First-principles data

ZrN (zirconium(III) nitride) (Fm-3m), (110) cleavage, both surfaces Zr–N terminated, initial interplanar distance 1.62 Å at the cleavage plane by r²SCAN → number of broken bonds per unit area 26.9 per nm², constrained (uniaxial-strain) modulus M normal to the plane 459 GPa
CdSe (F-43m), cleavage on the (111) plane, cut between atomic planes 2.65 Å apart, with Cd outermost on one side and Se on the other by r²SCAN → number of broken bonds per unit area 6.1 per nm², constrained (uniaxial-strain) modulus M normal to the plane 82 GPa
AlP (F-43m), cleavage on the (111) plane, cut between atomic planes 2.37 Å apart, with Al outermost on one side and P on the other by r²SCAN → number of broken bonds per unit area 7.7 per nm², constrained (uniaxial-strain) modulus M normal to the plane 181 GPa
FeNi (P4/mmm), (001) cleavage, L10, fracture between atomic planes spaced 1.77 Å apart, exposing Ni on one face and Fe on the other by PBEsol → number of broken bonds per unit area 65.6 per nm², constrained (uniaxial-strain) modulus M normal to the plane 341 GPa